[DFT (r2SCAN)] FeCo3Sn8 (space group P422) (remark: doubtful: a missing or small moment may come from starting with too little spin, or none): N(E) within ~0.4 eV of E_F = 0.641 states/eV per atom, frequency of the highest optical mode at Γ in the computed cell = 232.3 cm-1, energy relative to the composition-weighted average of FeSn₂ and CoSn₂ in their I4/mcm forms = 52.06 meV per atom
[DFT (PBEsol)] matlockite-type PbFBr: E_form = -1.73 eV atom⁻¹
[SevenNet-0 (machine-learned potential)] TaRhNi4 (space group F-43m), +0.75% biaxial strain in the (001) plane (remark: without LO-TO splitting): maximum zone-center phonon frequency (no LO-TO splitting) = 404 cm-1
[DFT (r2SCAN)] MgZn₅Te₆ (space group P3m1), +1.6% biaxial strain in the (10-10) plane, other dimensions held (remark: without LO-TO splitting): maximum zone-center phonon frequency (no LO-TO splitting) = 275 cm-1